[HSE06 + transition-state theory with a kT/h prefactor] an O vacancy near the interface of Al2SiO5 on GaN(0001), 2.4 Å into the amorphous Al2SiO5 from interface 1, the Ga face, (0001), of GaN against Al2SiO5, total charge +1, reaction: among the atoms of Si-H-Si, a step that breaks O-Al, O-Si, O-Al and Si-H and forms O-H, Al-O and Si-Si (remark: one path at one site in one model; a more direct path may be much lower; the products have a lower arrangement; not checked against measurements): log10 of the zero-point-corrected reverse rate per second (at 125 °C) = -9.7, log10 of the zero-point-corrected reverse rate per second (at 400 °C) = -0.2
[rev-vdW-DF2] clean Ge(001)-(2×1) surface, band of the Si-C stretch of CH3 bonded to Si (mixed with the wag of SiH2 bonded to C and Ge; one mode per cell) at the reacting site after the step SiH3CH3(g) → SiH2CH3* + H* (at the two atoms of one dimer (bare Ge and bare Ge)), A_cell = 2.6 nm² (remark: the product may have lower forms): harmonic wavenumber = 682 cm-1
[r2SCAN on HSE06 geometries] zircon (ZrSiO4), O monovacancy complexed with an O monovacancy (V_O–V_O), charge -3, spin 1/2, about C1 symmetry, nucleus: O with 1 Si at 1.70 Å and 2 Zr at 2.10 to 2.20 Å, 3.8 Å from the atom with the most spin (remark: in a test radical the isotropic part was over 25% off the all-electron value): isotropic ¹⁷O hyperfine coupling a = -16.1 MHz, axial ¹⁷O hyperfine coupling b (A∥ = a + 2b) = -1.98 MHz
[PBEsol on r2SCAN geometries] Ti3SiC2 (titanium carbosilicide) (space group P63/mmc), Sn diffusing interstitially (remark: not checked against measurements): migration barrier (within the (001) plane) = 1.41 eV, solution energy at the highest saddle (against bulk Sn) = 2.88 eV
[rev-vdW-DF2] the reaction TaH(Cp)* → TaH* + (Cp)* on N-terminated ε-TaN(10-11) (remark: this method puts whole depositions too far uphill): reaction energy (each species adsorbed separately) = 1.07 eV
[harmonic transition-state theory on optB88-vdW//rev-vdW-DF2] fluorine transfer from adsorbed SiF2CH3 to the Si-terminated HfSi(210) surface (b < c < a setting) to form adsorbed SiFCH3 (remark: the same calculation in rev-vdW-DF2 missed its lab check on barriers): log10 of the forward rate constant in s⁻¹ (200 °C) = 10.8, log10 of the forward rate constant in s⁻¹ (300 °C) = 11.2, log10 of the forward rate constant in s⁻¹ (400 °C) = 11.5, log10 of the backward rate constant in s⁻¹ (300 °C, per site at unit coverages) = 9.3
[RPBE on rescaled r2SCAN geometries] TaSi2 (tantalum disilicide) (space group P6222), free-standing [0001] NW (diameter 1 nm), wire stoichiometry Ta12Si24, 36 atoms in the 1D unit cell (remark: not checked against measurements; partly reconstructed from the ideal cut): excess energy over the bulk crystal (0 K) = 0.703 eV/atom, excess energy per nominal surface area (0 K) = 1.92 J/m²
[HSE06 at r2SCAN's lattice] Si (elemental silicon), Zn on a lattice site complexed with the Li interstitial (Zn_Si–Li_i), 0 charge state, symmetry close to C3v: bond length Li-Zn (at the defect, 64-site cell, one k-point) = 2.393 Å
[HSE06] cubic yttrium sesquioxide, N on the O site complexed with an O monovacancy (N_O–V_O), charge 0, spin 1/2, about C1 symmetry, nucleus: Y with 4 O at 2.20 to 2.34 Å and 1 N at 2.25 Å, 4.25 Å from the atom with the most spin: net spin on the atom (in its Voronoi cell) = 0.165 electrons, net s spin on the atom (in its PAW sphere) = 0.007 electrons, net p spin on the atom (in its PAW sphere) = 0.023 electrons, net d spin on the atom (in its PAW sphere) = 0.041 electrons, net f spin on the atom (in its PAW sphere) = 0.002 electrons
[rev-vdW-DF2] α-cristobalite SiO2(101) with 4.9 single silanols per nm², band of the Si-O stretch of OH bonded to Si (mixed with the motion of the slab's own bonds; bend of OH bonded to Si; 5 modes per cell) at the reacting site before the step O-Ru(C5H5)* + HCOOH → O-Ru(O2CH)* + CpH (earlier: RuCp2 binds at O-H and loses Cp as CpH), 1.6 nm² cell: mean length of the stretching bonds = 1.644 Å
[HSEsol] monoclinic zirconium(IV) oxide (space group P21/c), Nb on the Zr site complexed with Y on the Zr site (Nb_Zr–Y_Zr), minimum-energy configuration at every charge state (remark: the supercell may bias an open shell's anisotropy; not checked against measurements): lowest principal value of the elastic dipole (positive if it expands the crystal) (charge -1, Fermi level at the valence band top) = 3.5 eV, middle principal value of the elastic dipole (positive if it expands the crystal) (charge -1, Fermi level at the valence band top) = 4.6 eV, highest principal value of the elastic dipole (positive if it expands the crystal) (charge -1, Fermi level at the valence band top) = 8.9 eV
[RPBE on r2SCAN geometries] Ge_Ta substitutional defect in amorphous Ir45Ta55, avg. over sites (remark: not checked against measurements; a learned potential made the glass; some hops end in hardly any well; only 2 sites gave a value; sites were chosen for an easy hop of the host's atom): barrier to hop into a neighbouring Ta vacancy = 0.27 eV